Simulation summary

Formula; Space group; System; Method; Remark; Result
L12 AlPt3; -; substitutional Ga on the Al site, substitution level 1/8; DFT (PBEsol); -; DOS within ~0.4 eV of EF 0.587 states/eV per atom
Al5CuPtSr; Imm2, #44; -; hybrid DFT (HSE06); -; calculated E_gap 0.00 eV
rock-salt ZrN; Fm-3m; Ce substituting for Zr, 1 in 16; DFT-LDA; doubtful: it includes the strain energy of another functional's geometry; ΔE_sub 1.16 eV
TlLa3C; Pm-3m, #221; neutral C-site vacancy, cell size N_atoms = 35; DFT (r2SCAN); -; DOS within ~0.4 eV of EF 0.630 states/eV per atom
SnCr2ZnO6; R3, #146; neutral Cr on the Sn site, supercell size: 40 atoms, reference: pure elements; DFT-LDA; doubtful: it includes the strain energy of another functional's geometry; defect formation energy -0.10 eV
Sn3CuAu2(100) slab; C2/m, #12; 6.5 Å slab; hybrid DFT (HSE06); -; calculated E_gap 0.00 eV
HgK2Cl4(010) slab; C2/m, #12; 10.4 Å slab; hybrid DFT (HSE06); -; calculated E_gap 4.05 eV
BiSc3SeS5; P2_1/m, #11; -; DFT (r2SCAN); -; effective mass of electrons 1.33 m_e